DFT results

Calculations on tetragonal Pb2GeO4 [I4/mmm] (at 16 GPa) with mTASK yield an electron band mass of 0.27 m0.

With MS2, we obtain for tetragonal Cs2KHfOF5 [I4mm] (remark: doubtful: it includes the strain energy of another functional's geometry) a formation enthalpy of -3.1 eV per atom.

Calculations on trigonal SnPt2SSe5 [P3m1] ((0001) plane strained biaxially by +1%) with rev-vdW-DF2 yield a D(E) averaged from about 0.2 eV below to about 0.2 eV above E_F of 0.175 states/eV per atom, an E_strain of 1.899 meV per atom and a direction-averaged in-plane stress σ_ip (positive for tension) of 1.381 GPa.

With DFT (r2SCAN), we obtain for orthorhombic CoAl2SO8 [Cmmm] (+1.6% biaxial strain parallel to (001), zero out-of-plane strain) a maximum spin magnetic moment on a single atom of 0.781 μ_B and a direction-averaged in-plane stress σ_ip (positive for tension) of 7.453 GPa.

Calculations on cubic CdZrCu4 [F-43m] with AM05 yield a D(E) averaged from about 0.2 eV below to about 0.2 eV above E_F of 0.224 states/eV per atom.

With MN15-L, we obtain for cubic Pt7Cu [Fm-3m] ([111] axis strained uniaxially by +2%) a calculated band gap E_g of 0.0 eV.

Calculations on tetragonal Y2Pt4ZnGa3 [P-4m2] with DFT (PBEsol) yield a reflectivity R(λ = 589 nm) of 57.59 %, an optical constant n at 589 nm of 1.836, an extinction coefficient at 589 nm of 3.045 and an extinction coefficient at 193 nm of 1.807.

With DFT (PBEsol), we obtain for RuPt4NiSi4 [Amm2] (remark: without LO-TO splitting) an ω_max(Γ) of 407 1/cm.

Calculations on Sr2Fe4GeP3 [Amm2] with vdW-DF-C09 yield a D(E) averaged from about 0.2 eV below to about 0.2 eV above E_F of 0.550 states/eV per atom.

With DFT (r2SCAN), we obtain for monoclinic ordered PbS0.4Se0.4Te0.2 [C2/m] a lattice parameter a of 14.45 Å, a cell length b of 4.366 Å, a lattice parameter c of 10.67 Å, a theoretical density of 7.850 g/cc, an avg. NN distance r_NN of 3.017 Å and a β (conventional cell) of 119.5 °.

Calculations on trigonal Pb2TeSe6 [P-31m] with PBEsol+SOC yield a calculated band gap E_g of 0.0 eV.

With SCC-DFTB+LJ (tight binding), we obtain for C22H24S2 [P-1] a calculated band gap E_g of 2.8 eV.